DFT results

We ran optB88-vdW//rev-vdW-DF2 on Ni(EtCp)2 adsorbed on Ni-terminated δ-Ni2Si(100) (axes b < a < c) (remark: the same calculation in rev-vdW-DF2 missed its lab check on binding energies) and found that its adsorption free energy in the harmonic approximation at 200 °C and 10 Pa is -0.55 eV, its adsorption free energy in the harmonic approximation at 300 °C and 10 Pa is -0.23 eV and its adsorption free energy in the harmonic approximation at 400 °C and 10 Pa is 0.09 eV. When the formation of [Cu(C₃H₃NS)(H₂O)₃]⁺ from [Cu(H₂O)₄]⁺ and C₃H₃NS in aqueous solution with release of H₂O (ligand, in any protonation state: thiazole) is calculated with ωB97M-V/SMD//B3LYP-D4 with no outer waters (remark: this method missed its lab check; the method's mean absolute error on like measurements is 8.1 log units), the log stability constant (log₁₀ K) at 25 °C is 2.8 and the standard Gibbs energy of reaction (Δ_rG°) at 25 °C is -15.8 kJ mol⁻¹. When interstitial N in 3C-SiC in F-43m (3C polytype, charge 0, spin 1/2, about C2v symmetry, nucleus: Si with 4 C at 1.85 to 1.89 Å, 4.41 Å from the atom with the most spin, mean of 4 alike) is calculated with DD-PBE0 on HSE06 geometries, the integrated spin magnetization in the atom's Voronoi volume is 0.006 electrons. We ran ωB97M-V without VV10//ωB97X-D3(BJ) on gaseous Si(allyl)Me3 (name: (allyl)trimethylsilane) (remark: not checked against measurements) and found that its orientationally averaged static electronic polarizability is 15.3 Å^3. When an O atom (neighbours Zn at 1.97 Å (which has 4 O), Zn at 2.04 Å (4 O), Zn at 2.07 Å (4 O), In at 2.12 Å (4 O); 3.04 Å from the defect) at an O vacancy (charge +1; the missing O was bonded to 4 In; nearest metals In at 2.1 Å, In at 2.3 Å, In at 2.4 Å, In at 2.4 Å and Zn at 3.3 Å) in amorphous InZnO_x (In/Zn = 1/1) is calculated with r2SCAN (remark: a learned potential made the glass; it may ionize in a larger cell; this form is never the stable one in HSE06), the s contribution to the local spin moment in the PAW sphere is 0.006 electrons and the on-site p spin magnetisation within the PAW radius is 0.046 electrons. We ran HSE06 on wurtzite GaN co-doped with Li (12.5% of cation sites) and Hf (25% of cation sites) (no applied stress, one SQS realization with cell contents Ga₃₀Hf₁₂Li₆N₄₈) (remark: this method missed its lab check) and found that its calculated bandgap energy (counting any defect levels) is 2.74 eV. When the second intermediate in the aqueous cleavage of the Si-H bond of SiH(SiH3)2-H (a cluster model of silicon) by OH⁻ with N(CH3)4⁺ (3 further explicit waters, etchant at 1 mol/L, its parts already together, associative path; at this point: with the bond broken and a new group on the center) is calculated with B3LYP-D4/C-PCM, the r(Si–H_leaving) is 3.503 Å, the Si-O bond length (entering group) is 1.651 Å and the entering group–reaction centre–leaving group bond angle is 34 deg. We ran r2SCAN on an O atom (bonded to 3 In and 1 Ga; 2.89 Å from the defect) at an O vacancy holding one H (charge +1; as H on metal; the missing O was bonded to 1 In and 2 Ga; nearest metals Ga at 2.1 Å, Ga at 2.5 Å, In at 3.1 Å, Ga at 3.2 Å and Ga at 3.6 Å) in amorphous InGaO_x (In/Ga = 2/1) (remark: such values missed their lab check; a learned potential made the glass) and found that its ¹⁷O NMR quadrupolar coupling parameter C_Q is 3.39 MHz and its EFG asymmetry parameter η is 0.82. We ran r2SCAN+rVV10 on the Se vacancy in free-standing puckered monolayer SnSe (remark: one charge is never the lowest in HSE06 (negative U); such values missed their lab check) and found that its transition level ε(−/0) measured from the VBM is 1.06 eV, its transition level ε(−/0) measured down from the CBM is 0.32 eV and its vacuum-referenced (0/-1) charge transition level is -3.59 eV. We ran HSE06-D3(BJ)//r2SCAN+rVV10 on the etch step *AlCl + *O + HF(g) + H2O(g) → *AlCl-F + *O-H + H2O(g) (HF splitting its H-F bond over AlCl and O, with H2O as the proton's relay) on chlorinated α-Al2O3(0001), with 5.1 terminal Cl and 5.1 bridging OH per nm² (1.37 nm² cell) (remark: not checked against measurements; a barrierless path may exist; a higher saddle may lie on the way; the saddle covers only a later part of the step) and found that its E_a from the start of the path is 0.67 eV, its ΔE_TS vs. isolated reactants is -0.86 eV and its overall E_a (max. rise from any state to a later one, incl. desorption) is 1.09 eV. When the gas-phase dissociative electron attachment e⁻ + WF(NH2) → W(NH2)⁻ + F is calculated with B2GP-PLYP-D3(BJ)//ωB97X-D3(BJ) (remark: not checked against measurements; a ground state's spin is unsure), the thermodynamic threshold energy at 0 K is 5.67 eV. We ran r2SCAN on an O atom (of a hydroxyl; neighbours In at 2.07 Å (which has 5 O), Zn at 2.15 Å (4 O); H at 0.976 Å; 0.98 Å from the defect) at an O vacancy holding two H (charge +2; as one H on metal and a hydroxyl; the missing O was bonded to 2 In and 2 Zn; nearest metals Zn at 1.9 Å, In at 2.2 Å, In at 2.2 Å, Zn at 2.6 Å and Zn at 3.5 Å) in amorphous In-Ga-Zn oxide (In:Ga:Zn = 2:1:1) (remark: such values missed their lab check; a learned potential made the glass) and found that its ¹⁷O NMR quadrupolar coupling parameter C_Q is -5.67 MHz and its EFG asymmetry parameter η is 0.84. We ran B3LYP-D4/C-PCM on the third transition state in the aqueous cleavage of the Si-O bond of Si(OSiH3)(OH)F-OSiH3 (a cluster model of SiO2) by acid hydrolysis with H3O⁺ (3 further explicit waters, etchant at 1 mol/L, associative path; at this point: Si-O breaks) and found that its r(Si–O_leaving) is 2.246 Å and its absolute value of the imaginary frequency is 140 cm⁻¹. When the CBr⁺ + F + 2e⁻ channel in electron ionization of gaseous CFBr is calculated with PBE0-D3(BJ)//ωB97X-D3(BJ), the thermodynamic threshold energy at 0 K is 13.86 eV. When the reaction [C11H19O2]* + MoO2Cl2 → Cl* + [C11H19O2]MoO2Cl at a full inhibitor layer of 2,2,6,6-tetramethyl-3,5-heptanedione (enol) (bound by Hthd + NH2* → C11H19O2* + NH3; 1.7 per nm²), less one molecule per cell, on a-Si₃N₄ with 4.3 NH₂/nm² and 4.3 NH/nm² (supercell area 1.16 nm², p_gas = 10 Pa) is calculated with transition-state theory on rev-vdW-DF2//r2SCAN+rVV10 (remark: not checked against measurements; its edge-sharing tetrahedra may be unusually reactive; one patch of a glass that a learned potential made; the reference layer relaxed to a lower form; the slab has a lower form; with estimated vibrations), the log10 of the net rate per site in s⁻¹ at 250 °C, for this reaction in the absence of competing ones is -17.5, the log10 of the net rate per site in s⁻¹ at 400 °C, for this reaction in the absence of competing ones is -13.7 and the log10 of the net rate per site in s⁻¹ at 550 °C, for this reaction in the absence of competing ones is -11.2. When an O atom (bonded to 1 In and 3 Zn at 1.98 to 2.15 Å) in amorphous InZnO_x (In/Zn = 1/2) (pristine, quenched model 2) is calculated with LAK on r2SCAN geometries (remark: such values missed their lab check; a learned potential made the glass), the ¹⁷O NMR quadrupolar coupling parameter C_Q is 2.90 MHz. We ran CCSD(T)//ωB97X-D3(BJ) on the gas-phase dissociative ionization e⁻ + GaH(NMe3) → GaH⁺ + NMe3 + 2 e⁻ (remark: not checked against measurements) and found that its thermodynamic threshold energy at 0 K is 9.11 eV. When antipolar orthorhombic (Pbca) HfO2 with Si on 12.5% of the cation sites, with the dopants clustered on neighbouring sites (stress-free, Hf28Si4O64 cell) is calculated with r2SCAN+rVV10 (remark: not checked against measurements; the monoclinic phase is strongly distorted), the energy difference from the monoclinic phase, E − E_monoclinic is 91.2 meV per formula unit. We ran HSE06 (relaxed in HSE06) on N on O's site in amorphous InGaZnO4 (mean over sites) (remark: a learned potential made the glass; not checked against measurements, and a related check on crystals missed) and found that its incorporation energy of ½N₂ into the O vacancy (initial charge 0, final charge -1, Fermi energy at the CBM, negative if exothermic) is 0.24 eV and its incorporation energy of ½N₂ into the O vacancy (initial charge +2, final charge -1, Fermi energy at the CBM, negative if exothermic) is 0.08 eV. We ran optB88-vdW//r2SCAN+rVV10 on the reaction HfI4 → HfI3* + I* at a full inhibitor layer of acetylacetone (enol) (bound by Hacac → C5H7O2* + ½ H2; 2.7 per nm²) on bare Cu(111) (1.48 nm² cell) (remark: not checked against measurements; from a constrained structure, not a true saddle; the inhibitors move aside, over an unknown barrier; the top may be a constrained point on the way into the layer) and found that its saddle-point energy relative to the isolated reactants is -0.35 eV and its inhibitor-induced shift in transition-state energy (inhibited minus uninhibited surface, each at its best site) is 1.62 eV. When the aqueous cleavage of the Si-O bond of Si(CH3)(OH)2-OSiH3 (a cluster model of a low-k organosilicate) by water (helped by H2SO4) (3 further explicit waters, etchant at 1 mol/L, its parts already together, associative path) is calculated with r2SCAN-D4/SMD//B3LYP-D4 (remark: this method missed its lab check), the free energy of the product complex with respect to the isolated reactants at 25 °C is 23.3 kJ mol⁻¹. We ran r2SCAN on r2SCAN+rVV10 geometries on a free-standing (111) film of 5 cation layers cut from non-polar orthorhombic (Pbcn) ZrO2 (indexed on a 5.0 × 5.6 × 5.2 Å cell, with 2 × (O replaced by NH) on each face per 48 Å² cell) (remark: not checked against measurements; the Pbcn crystal isn't quite a minimum; it may have no barrier to the lower form; only metastable) and found that its surface formation energy (mean of both faces, relative to the crystal and free NH3 and H2O at 0 K) is 2.17 J/m^2, its ΔE vs. bulk m-phase (P21/c) and free NH₃ and H₂O at 0 K is 779.1 meV per cation and its ΔE_rxn of the bare slab with NH₃, evolving H₂O, per O exchanged for NH (negative if exothermic) is 1.276 eV. We ran LDA on a stack of α-In2Se3-type In2S3 (fourfold side up), α-In2Se3-type In2S3 (fourfold side down) and α-In2Se3-type In2S3 (fourfold side down) (bottom to top) in AcBbA BcCaB CaAbC stacking (sites lettered from the bottom, anions in capitals) (remark: not checked against measurements) and found that its lattice constant (fixed at the monolayer value) is 3.824 Å. When polar orthorhombic Hf₀.₅Zr₀.₅O₂ (space group 29) with a cation-site Ti fraction of 6.25% (film orientation (001), biaxial strain +1%, one Hf₁₅Zr₁₅Ti₂O₆₄ SQS, switching path: uniform, polar ↔ spacer layer swap) is calculated with PBEsol (remark: the same calculation in r2SCAN+rVV10 missed its lab check; real films switch at far lower fields), the intrinsic coercive field from the maximum slope of the switching path, forward is 24.6 MV/cm and the intrinsic coercive field from the maximum slope of the switching path, backward is 24.4 MV/cm.